DFT results

amorphous InGaZnO4, O atom (bonded to 2 In and 1 Ga; 3.66 Å from the defect) at an O vacancy (charge +2; the missing O was bonded to 1 In, 1 Ga and 1 Zn; nearest metals In at 1.7 Å, Zn at 2.1 Å, Zn at 3.0 Å, Ga at 3.1 Å and Ga at 3.4 Å) | r2SCAN meta-GGA (remark: not checked against measurements; a learned potential made the glass; includes a lasting rearrangement of the glass; without the cell's charged background, about 0.2 eV higher per unit of positive charge; with the core hole its sign may differ) | O 1s XPS binding energy shift (initial-state approximation) referenced to the mean of all O sites in the defect-free film 0.03 eV | initial-state oxygen 1s core-electron binding energy minus that of the same atom without the defect -0.23 eV